* cubic Co6La12Tl (Im-3): PBEsol+DMFT at 600 K with a fixed double counting, paramagnetic DMFT spectral gap in the paramagnetic state 0.0 eV, DMFT mass enhancement 1.20, coefficient of the T-linear electronic heat capacity per formula unit in DMFT 46.0 mJ/(mol K²), highest DMFT-calculated instantaneous local moment along the quantization axis 1.45 μB, maximum persistent local magnetic moment along one axis in the paramagnetic state (DMFT) 0.18 μB
* hexagonal AsCTi2 (P6_3/mmc): r2SCAN+DMFT at 600 K with a fixed double counting, paramagnetic DMFT spectral gap in the paramagnetic state 0.0 eV, DMFT mass enhancement 1.11, coefficient of the T-linear electronic heat capacity per formula unit in DMFT 6.8 mJ/(mol K²), highest DMFT-calculated instantaneous local moment along the quantization axis 1.54 μB, maximum persistent local magnetic moment along one axis in the paramagnetic state (DMFT) 0.10 μB
* rhombohedral C3Nb2Zr2 (R-3m), double counting: fixed, bands: pbesol, kelvin: 600: PBEsol+DMFT at 600 K with a fixed double counting, paramagnetic DMFT spectral gap in the paramagnetic state 0.0 eV, DMFT mass enhancement 1.04, coefficient of the T-linear electronic heat capacity per formula unit in DMFT 4.5 mJ/(mol K²), maximum persistent local magnetic moment along one axis in the paramagnetic state (DMFT) 0.08 μB, highest DMFT-calculated instantaneous local moment along the quantization axis 1.66 μB
* hexagonal Fe3Hf2Si (P6_3/mmc): r2SCAN+DMFT at 600 K with a fixed double counting, paramagnetic DMFT spectral gap in the paramagnetic state 0.0 eV
* cubic B6Co21Hf2 (Fm-3m): PBEsol+DMFT at 600 K with a fixed double counting, paramagnetic DMFT spectral gap in the paramagnetic state 0.0 eV, DMFT mass enhancement 1.82, coefficient of the T-linear electronic heat capacity per formula unit in DMFT 256.9 mJ/(mol K²), highest DMFT-calculated instantaneous local moment along the quantization axis 1.67 μB, maximum persistent local magnetic moment along one axis in the paramagnetic state (DMFT) 0.85 μB
* cubic FeIr3 (Pm-3m): r2SCAN+DMFT at 600 K with a fixed double counting, paramagnetic DMFT spectral gap in the paramagnetic state 0.0 eV, DMFT mass enhancement 1.34, coefficient of the T-linear electronic heat capacity per formula unit in DMFT 12.8 mJ/(mol K²), highest DMFT-calculated instantaneous local moment along the quantization axis 1.99 μB, maximum persistent local magnetic moment along one axis in the paramagnetic state (DMFT) 0.68 μB
* orthorhombic AlHfMn (Imma), double counting: fixed, bands: pbesol, kelvin: 600: PBEsol+DMFT at 600 K with a fixed double counting, paramagnetic DMFT spectral gap in the paramagnetic state 0.0 eV, DMFT mass enhancement 2.98, coefficient of the T-linear electronic heat capacity per formula unit in DMFT 26.0 mJ/(mol K²), local magnetic moment at long times in dynamical mean-field theory 1.92 μB, highest DMFT-calculated instantaneous local moment along the quantization axis 2.70 μB
* rhombohedral Ba2BiIrO6 (R-3), j: 0.3, double counting: following, bands: pbesol, kelvin: 600: PBEsol+DMFT at 600 K with J = 0.3 eV, paramagnetic DMFT spectral gap in the paramagnetic state 0.0 eV, maximum persistent local magnetic moment along one axis in the paramagnetic state (DMFT) 1.23 μB, highest DMFT-calculated instantaneous local moment along the quantization axis 1.751 μB
* tetragonal AlNiV (P4mm), double counting: fixed, bands: pbesol, kelvin: 600: PBEsol+DMFT at 600 K with a fixed double counting, paramagnetic DMFT spectral gap in the paramagnetic state 0.0 eV, DMFT mass enhancement 1.63, coefficient of the T-linear electronic heat capacity per formula unit in DMFT 14.6 mJ/(mol K²), maximum persistent local magnetic moment along one axis in the paramagnetic state (DMFT) 0.88 μB, highest DMFT-calculated instantaneous local moment along the quantization axis 2.06 μB
* Heusler Co2GaTa: r2SCAN+DMFT at 600 K with a fixed double counting, paramagnetic DMFT spectral gap in the paramagnetic state 0.0 eV, instantaneous on-site magnetic moment m_inst (DMFT) 1.424 μB, local magnetic moment at long times in dynamical mean-field theory 0.42 μB
* tetragonal Fe3GaNi4 (I4/mmm): r2SCAN+DMFT at 600 K with a fixed double counting, paramagnetic DMFT spectral gap in the paramagnetic state 0.0 eV, instantaneous on-site magnetic moment m_inst (DMFT) 2.597 μB, local magnetic moment at long times in dynamical mean-field theory 2.25 μB
* Ti3PbC (Cmcm): PBEsol+DMFT at 600 K with a fixed double counting, paramagnetic DMFT spectral gap in the paramagnetic state 0.0 eV, DMFT mass enhancement 1.20, coefficient of the T-linear electronic heat capacity per formula unit in DMFT 8.6 mJ/(mol K²), highest DMFT-calculated instantaneous local moment along the quantization axis 1.61 μB, maximum persistent local magnetic moment along one axis in the paramagnetic state (DMFT) 0.15 μB
* alpha-molybdenum digermanide: r2SCAN+DMFT at 600 K with a fixed double counting, paramagnetic DMFT spectral gap in the paramagnetic state 0.0 eV, DMFT mass enhancement 1.10, instantaneous on-site magnetic moment m_inst (DMFT) 1.718 μB; vs observed: MoGe2 (phase not stated): band gap = 0 eV (metallic, no gap)
* C15 Co2Hf: PBEsol+DMFT at 600 K with a fixed double counting, paramagnetic DMFT spectral gap in the paramagnetic state 0.0 eV, DMFT mass enhancement 1.43, coefficient of the T-linear electronic heat capacity per formula unit in DMFT 16.2 mJ/(mol K²), highest DMFT-calculated instantaneous local moment along the quantization axis 1.49 μB, maximum persistent local magnetic moment along one axis in the paramagnetic state (DMFT) 0.29 μB
* tetragonal N4Ti4V (I4/m), double counting: fixed, bands: pbesol, kelvin: 600: PBEsol+DMFT at 600 K with a fixed double counting, paramagnetic DMFT spectral gap in the paramagnetic state 0.0 eV, DMFT mass enhancement 1.43, coefficient of the T-linear electronic heat capacity per formula unit in DMFT 21.4 mJ/(mol K²), maximum persistent local magnetic moment along one axis in the paramagnetic state (DMFT) 0.66 μB, highest DMFT-calculated instantaneous local moment along the quantization axis 1.935 μB
* cubic GeTa (P2_13): r2SCAN+DMFT at 600 K with a fixed double counting, paramagnetic DMFT spectral gap in the paramagnetic state 0.0 eV, DMFT mass enhancement 1.05, coefficient of the T-linear electronic heat capacity per formula unit in DMFT 1.6 mJ/(mol K²), instantaneous on-site magnetic moment m_inst (DMFT) 1.661 μB, local magnetic moment at long times in dynamical mean-field theory 0.00 μB
* tetragonal AlGeNi6 (P4/mmm): r2SCAN+DMFT at 600 K with a fixed double counting, paramagnetic DMFT spectral gap in the paramagnetic state 0.0 eV, maximum persistent local magnetic moment along one axis in the paramagnetic state (DMFT) 0.14 μB
* rhombohedral CTiZr (R3m), double counting: fixed, bands: pbesol, kelvin: 600: PBEsol+DMFT at 600 K with a fixed double counting, paramagnetic DMFT spectral gap in the paramagnetic state 0.0 eV, DMFT mass enhancement 1.10, coefficient of the T-linear electronic heat capacity per formula unit in DMFT 4.3 mJ/(mol K²), maximum persistent local magnetic moment along one axis in the paramagnetic state (DMFT) 0.10 μB, highest DMFT-calculated instantaneous local moment along the quantization axis 1.55 μB
* trigonal CGeTiV (P-3m1): r2SCAN+DMFT at 600 K with a fixed double counting, paramagnetic DMFT spectral gap in the paramagnetic state 0.0 eV, DMFT mass enhancement 1.15, coefficient of the T-linear electronic heat capacity per formula unit in DMFT 3.8 mJ/(mol K²), highest DMFT-calculated instantaneous local moment along the quantization axis 1.77 μB, maximum persistent local magnetic moment along one axis in the paramagnetic state (DMFT) 0.11 μB
* orthorhombic B2CoNb (Pnma): PBEsol+DMFT at 600 K with a fixed double counting, paramagnetic DMFT spectral gap in the paramagnetic state 0.0 eV, DMFT mass enhancement 1.45, coefficient of the T-linear electronic heat capacity per formula unit in DMFT 9.3 mJ/(mol K²), highest DMFT-calculated instantaneous local moment along the quantization axis 1.68 μB, maximum persistent local magnetic moment along one axis in the paramagnetic state (DMFT) 0.35 μB
* Ti2PbC (P63/mmc): r2SCAN+DMFT at 600 K with a fixed double counting, paramagnetic DMFT spectral gap in the paramagnetic state 0.0 eV, DMFT mass enhancement 1.14, coefficient of the T-linear electronic heat capacity per formula unit in DMFT 5.8 mJ/(mol K²), highest DMFT-calculated instantaneous local moment along the quantization axis 1.56 μB, maximum persistent local magnetic moment along one axis in the paramagnetic state (DMFT) 0.10 μB
* Ta5Mo11 (P4/mmm), double counting: fixed, bands: r2scan, kelvin: 600: r2SCAN+DMFT at 600 K with a fixed double counting, paramagnetic DMFT spectral gap in the paramagnetic state 0.0 eV, DMFT mass enhancement 1.05, coefficient of the T-linear electronic heat capacity per formula unit in DMFT 18.7 mJ/(mol K²), local magnetic moment at long times in dynamical mean-field theory 0.08 μB, instantaneous on-site magnetic moment m_inst (DMFT) 1.733 μB
* tetragonal CCaMn (P4/nmm), double counting: following, kelvin: 600: r2SCAN+DMFT at 600 K, paramagnetic DMFT spectral gap in the paramagnetic state 0.0 eV
* cubic K3TaTe4 (I-43m): PBEsol+DMFT at 600 K with a fixed double counting, paramagnetic DMFT spectral gap in the paramagnetic state 1.4 eV, highest DMFT-calculated instantaneous local moment along the quantization axis 1.65 μB, maximum persistent local magnetic moment along one axis in the paramagnetic state (DMFT) 0.00 μB